{"compound": "a-HfO2 sandwiched between two W(110) electrodes", "system": "heterointerface 2", "method": "PBEsol", "remark": "one small model of the interface; the same calculation in HSE06 failed its lab check", "electron Schottky barrier height at the metal/oxide interface [eV]": 0.95}